First-principles data

According to r2SCAN+U+rVV10, trigonal Bi₃Mn₄O₁₅N in P312 has a net magnetization of 0.0 μB/atom. According to DFT (r2SCAN), Sc3Zr3MnSb2 in P-62m has a net magnetization of 0.0 μB/atom. At the DFT (r2SCAN) level, PbPdIrO6 in P-31c shows a net magnetization of 0.0 μB/atom. At the DFT (r2SCAN) level, K2NbTe3O12 in R-3m shows a net magnetization of 0.0 μB/atom.